Simulation summary

Task: estimate the LAK on r²SCAN geometries result for an O atom (bonded to 2 Ga and 1 Zn; 2.67 Å from the defect) at interstitial H (charge -1; as a hydroxyl; nearest metals Ga at 2.3 Å, Zn at 2.5 Å, Ga at 2.7 Å, Ga at 2.8 Å and Zn at 3.0 Å) in amorphous InGaZnO4 with a low mass density of 4.75 g cm⁻³ (remark: such values missed their lab check; a learned potential made the glass; it may ionize in a larger cell; metals trap two of the electrons, and in HSE06 such forms are almost never as stable as charge +1; includes a lasting rearrangement of the glass).
Answer: quadrupole coupling C_Q of ¹⁷O 4.67 MHz